Calculated properties

orthorhombic AlInB2P4 (Pmm2, #25) by HSE06 -> lowest optical phonon at the zone centre (negative if imaginary) 95.33 cm⁻¹
hexagonal InMn (P6/mmm, #191) by r²SCAN -> volume 21.3 Å³ per atom
orthorhombic PdTaGeSi (Pmn2_1, #31) by optPBE-vdW -> formation energy -0.17 eV per atom
tetragonal AlB2N2P (I-4m2, #119) by r²SCAN -> mean electron effective mass 0.35 electron masses